DFT results

Q: What does r²SCAN give for rhombohedral CuKF₆ (space group R3̄m, #166)?
A: The mean net atomic charge of K from Bader analysis is 0.93 e, the mean net atomic charge of Cu from Bader analysis is 1.91 e and the mean net atomic charge of F from Bader analysis is -0.47 e.

Task: estimate the r2SCAN+rVV10 result for monoclinic TmLa₂Tl₃S₆ (space group C2/m, #12).
Answer: effective electron mass at 7° to the a* axis 0.60 m_0, effective electron mass in the b direction 0.82 m_0 and electron effective mass at 7° from the c axis 1.7 m_0

Task: estimate the r²SCAN result for Y5RhPd2 (space group Pbam).
Answer: closest Y–Rh contact distance 2.71 angstrom and closest Y–Pd contact distance 2.97 angstrom

Task: estimate the r²SCAN result for orthorhombic Sc₄AuCBi (space group Cmcm, #63).
Answer: optical absorption per unit volume of a small spherical particle in water between 400 and 700 nm 14 μm²/μm³ and optical absorption per unit volume of a small spherical particle in water between 700 and 1350 nm 6.3 μm²/μm³